DFT results

Compound & Space group & Case & Theory & Transition level above valence band (+1/-1) [eV] & Transition level below conduction band (+1/-1) [eV] \\
\hline
MgZnSe2 & Pmn21 & interstitial H & r²SCAN+rVV10 with HSE06 band edges & 1.61 & 1.40 \\